Calculated properties

## α-cristobalite SiO₂(101) surface with 4.9 single silanol groups per nm², V atom (in C6H13O3V; bonded to 3 O, and to 2 O of the surface) of the adsorbed product of the step O-VO(OiPr)2* + H → O-VO(OiPr)(OCMe2)* + H2 (earlier: VO(OiPr)3 binds at O-H and loses OiPr as iPrOH), areal coverage of 0.61 per square nanometer
r2SCAN ΔSCF on r2SCAN+rVV10 geometries results
remark: not checked against measurements; the product may have lower forms; about the mean of a spin-split line; less sure for a transition metal in a compound
core-level V 2p3/2 binding-energy shift (relative to V bonded to 4 O in gaseous VO(OiPr)3): -1.09 eV
initial-state part of the V 2p3/2 shift (relative to V bonded to 4 O in gaseous VO(OiPr)3): -1.02 eV
final-state (screening) part of the V 2p3/2 shift (relative to V bonded to 4 O in gaseous VO(OiPr)3): -0.07 eV